[SevenNet-l3i5 (machine-learned potential)] Zn7S6Se (space group R3m, no. 160) (remark: without LO-TO splitting): highest optical phonon frequency at Γ = 310 cm-1